DFT results

| Crystal | System | Method | Remark | Result |
|---|---|---|---|---|
| P42/nmc-phase HfO₂ whose cation sites are 12.5% Sc and whose O sites are 3.12% vacant, the vacancies compensating the dopant | epitaxially strained to the (001) plane of the polar phase at -2% biaxial strain, in its own lowest-energy orientation, single Hf₂₈Sc₄O₆₂ SQS | PBEsol | not checked against measurements; the tetragonal cell is distorted, and is tetragonal only on average | theoretical band-gap energy (counting any defect levels) 4.26 eV |
| wurtzite GaN with La on 4.17% of the cation sites | stress-free, one quasi-random Ga46La2N48 cell, uniform polarization reversal through the layered hexagonal structure | HSE06 on r2SCAN+rVV10 geometries | - | theoretical band-gap energy (at the transition state) 2.54 eV |
| TiO₂:Al,Ta (rutile, 1 Al_Ti + 1 Ta_Ti in 8 f.u.) | epitaxial (001) film at a biaxial strain of +2%, most stable of the arrangements tested, Cm phase | DD-PBE0 on r2SCAN+rVV10 geometries | not checked against measurements | theoretical band-gap energy 3.42 eV |
| perovskite BaSnO3 | (111) film at -2% biaxial strain, space group R-3m | DD-PBE0 on r2SCAN+rVV10 geometries | not checked against measurements | theoretical band-gap energy 3.29 eV |
| RP Sr₅Ti₄O₁₃ | (001) film at +1% biaxial strain, space group Cmc21 | DD-PBE0 on r2SCAN+rVV10 geometries | not checked against measurements; its symmetry isn't settled | theoretical band-gap energy 3.42 eV |
| (Al, V) co-doped monoclinic ZrO₂ (P21/c) with 9.38% Al and 9.38% V on the cation sites | zero external stress, random alloy modelled by one Zr₂₆Al₃V₃O₆₄ SQS | LDA | not checked against measurements | theoretical band-gap energy (counting any defect levels) 2.01 eV |
| polar orthorhombic (space group No. 29) HfO₂ with Si on 6.25% of cation sites and uncompensated V_O on 1.56% of the O sublattice | zero external stress, random alloy modelled by one Hf₃₀Si₂O₆₃ SQS | HSE06 on r2SCAN+rVV10 geometries | not checked against measurements | theoretical band-gap energy (counting any defect levels) 2.46 eV |
| 180° domain wall of (010) orientation in ZrO₂ in its polar orthorhombic Pca2_1 structure | Pbca-like wall (tetragonal pattern reversed, polar layers in register), +2% biaxial strain across the polar axis | HSE06 on r2SCAN+rVV10 geometries | not checked against measurements | theoretical band-gap energy (of a single domain, on the supercell's k-mesh) 5.53 eV; theoretical band-gap energy (with the walls, on the supercell's k-mesh) 5.36 eV; valence band maximum relative to that of a single domain -0.01 eV; conduction band edge relative to a single domain's -0.17 eV |
| strontium- and germanium-codoped wurtzite GaN, with 12.5% and 12.5% of cation sites occupied, respectively | zero external stress, random alloy modelled by one Ga₃₆Sr₆Ge₆N₄₈ SQS | r2SCAN | the same calculation in HSE06 missed its lab check | theoretical band-gap energy (counting any defect levels) 0.90 eV |
| brookite TiO2 with 1 Al for Ti and 1 Sb for Ti in 8 formula units | lowest arrangement found, stress-free, space group P1 | HSE06 on r2SCAN+rVV10 geometries | not checked against measurements; the brookite cell's phonons weren't tested | theoretical band-gap energy 4.12 eV |
| w-Al₀.₆₇Sc₀.₃₃N:Ga with Ga at 33.3% of cation sites | zero external stress, random alloy modelled by one Sc₁₆Al₁₆Ga₁₆N₄₈ SQS | LDA | the same calculation in HSE06 missed its lab check | theoretical band-gap energy (counting any defect levels) 3.20 eV |
| (Y, P) co-doped monoclinic Hf₀.₅Zr₀.₅O₂ (P21/c) with 9.38% Y and 9.38% P on the cation sites | zero external stress, random alloy modelled by one Hf₁₃Zr₁₃Y₃P₃O₆₄ SQS | LDA | not checked against measurements; a more distorted form of the stress-free monoclinic phase is lower | theoretical band-gap energy (counting any defect levels) 3.63 eV |
| zinc blende AlN co-doped with 12.5% B and 12.5% Y on the cation sites | zero external stress, random alloy modelled by one Al₃₆B₆Y₆N₄₈ SQS | r2SCAN | the same calculation in HSE06 missed its lab check | theoretical band-gap energy (counting any defect levels) 2.69 eV |
| P42/nmc-phase Hf₀.₅Zr₀.₅O₂ whose cation sites are 3.12% Ca and whose O sites are 1.56% vacant, the vacancies compensating the dopant | epitaxially strained to the (001) plane of the polar phase at 0% biaxial strain, in its own lowest-energy orientation, single Zr₁₆Hf₁₅CaO₆₃ SQS | PBEsol | not checked against measurements | theoretical band-gap energy (counting any defect levels) 3.98 eV |
| rock-salt MgO with 2 Be for Mg in 16 formula units | one quasi-random cell, stress-free, space group Cm | r2SCAN+rVV10 | not checked against measurements | theoretical band-gap energy 5.50 eV |
| P42/nmc Si:ZrO₂ (12.5% Si on the cation sublattice, dopants filling adjacent (100) cation planes in sequence, indexed in the polar-phase cell) | Zr₂₈Si₄O₆₄ cell at its equilibrium lattice parameters | HSE06 on r2SCAN+rVV10 geometries | not checked against measurements; the tetragonal cell is distorted, and is tetragonal only on average | theoretical band-gap energy (counting any defect levels) 5.53 eV |
| wurtzite AlN with Y on 16.7% of the cation sites | (0001) film at +2% biaxial strain, one quasi-random Al40Y8N48 cell | HSE06 on r2SCAN+rVV10 geometries | this method missed its lab check | theoretical band-gap energy (counting any defect levels) 4.46 eV |
| w-AlN:Lu with Lu at 33.3% of cation sites | (0001) epitaxial film, biaxial strain of -2%, alloy modelled by one Al₃₂Lu₁₆N₄₈ SQS, spatially uniform P reversal passing through hexagonal BN-like layers | HSE06 on r2SCAN+rVV10 geometries | - | theoretical band-gap energy (at the transition state) 2.93 eV |
| polar orthorhombic (Pca21) HfO2 with Zr on 25% of the cation sites | stress-free, one quasi-random Hf24Zr8O64 cell, uniform polarization reversal with oxygen crossing the cation planes, through Pbcm | HSE06 on r2SCAN+rVV10 geometries | - | theoretical band-gap energy (at the transition state) 5.78 eV |
| α-PbO2-type TiO2 with 1 Mg for Ti and 1 W for Ti in 8 formula units | lowest arrangement found, stress-free, space group C2 | HSE06 on r2SCAN+rVV10 geometries | not checked against measurements; the α-PbO2-type cell's phonons weren't tested | theoretical band-gap energy 3.91 eV |
| ZrO₂ (Pca2₁) doped with Ge at 6.25% of the cation sublattice | zero external stress, one special quasi-random Zr₃₀Ge₂O₆₄ cell, domain-wall-free switching with interchange of the spacer and polar layers | HSE06 on r2SCAN+rVV10 geometries | - | theoretical band-gap energy (at the transition state) 5.66 eV |
| 180° ferroelectric domain wall lying in the (213̄0) plane of wurtzite MgSe | IDB* with kinks 2.5 u.c. apart, migration step = shift of the existing kinks, +3% biaxial strain ⊥ c | HSE06 on r2SCAN+rVV10 geometries | not checked against measurements; small changes of the gap are unreliable | theoretical band-gap energy (of a single domain, on the supercell's k-mesh) 3.24 eV; theoretical band-gap energy (with the walls, on the supercell's k-mesh) 3.21 eV; valence band maximum relative to that of a single domain 0.04 eV; conduction band edge relative to a single domain's 0.01 eV |
| Nd-doped antipolar orthorhombic Pbca HfO₂ with 12.5% Nd on the cation sites and 3.12% charge-compensating O vacancies on the O sites | zero external stress, random alloy modelled by one Hf₂₈Nd₄O₆₂ SQS | HSE06 on r2SCAN+rVV10 geometries | not checked against measurements; 4f levels left out | theoretical band-gap energy (counting any defect levels) 5.64 eV |
| magnesium- and zirconium-codoped wurtzite AlN, with 12.5% and 12.5% of cation sites occupied, respectively | zero external stress, random alloy modelled by one Al₃₆Mg₆Zr₆N₄₈ SQS | HSE06 on r2SCAN+rVV10 geometries | this method missed its lab check | theoretical band-gap energy (counting any defect levels) 3.01 eV |
| w-Al₀.₇₅Sc₀.₂₅N:In with In at 2.08% of cation sites | zero external stress, random alloy modelled by one Al₃₅Sc₁₂InN₄₈ SQS | r2SCAN | the same calculation in HSE06 missed its lab check | theoretical band-gap energy (counting any defect levels) 4.00 eV |
| calcium- and silicon-codoped wurtzite AlN, with 16.7% and 16.7% of cation sites occupied, respectively | (0001) thin film under +1% biaxial strain, one quasirandom Al₃₂Ca₈Si₈N₄₈ supercell | HSE06 on r2SCAN+rVV10 geometries | this method missed its lab check | theoretical band-gap energy (counting any defect levels) 3.59 eV |
| antiparallel bilayer of BN in Ab Ba stacking | bottom-up stacking notation, uppercase anions | rev-vdW-DF2 with spin-orbit coupling | not checked against measurements | theoretical band-gap energy 4.44 eV |
| polar Pca2₁ Hf₀.₅Zr₀.₅O₂ containing Mg on 3.12% of cation sites together with compensating O-site vacancies on 1.56% of O sites | epitaxially strained to the (111) plane of the polar phase at -2% biaxial strain, in its own lowest-energy orientation, single Zr₁₆Hf₁₅MgO₆₃ SQS | r2SCAN | not checked against measurements | theoretical band-gap energy (counting any defect levels) 4.20 eV |
| perovskite-phase SrTiO₃ | (111) epi layer, fully strained to BaSnO₃, sp. gr. C1c1 | DD-PBE0 on r2SCAN+rVV10 geometries | not checked against measurements | theoretical band-gap energy 4.17 eV |
| polar orthorhombic (Pca21) ZrO2 with Y on 6.25% of the cation sites, Ti on 3.12% of the cation sites and compensating vacancies on 1.56% of the O sites | stress-free, one quasi-random Zr29Y2TiO63 cell | LDA | not checked against measurements | theoretical band-gap energy (counting any defect levels) 2.77 eV |
| P21/c-Hf₀.₅Zr₀.₅O₂ | epitaxially strained to the (111) plane of the polar phase at +2% biaxial strain, in its own lowest-energy orientation, single Hf₁₆Zr₁₆O₆₄ SQS | r2SCAN+rVV10 | not checked against measurements | theoretical band-gap energy 4.55 eV |
| polar orthorhombic (Pca21) ZrO2 with Y on 12.5% of the cation sites, Si on 6.25% of the cation sites and compensating vacancies on 3.12% of the O sites | stress-free, one quasi-random Zr26Y4Si2O62 cell | HSE06 on r2SCAN+rVV10 geometries | not checked against measurements | theoretical band-gap energy (counting any defect levels) 5.34 eV |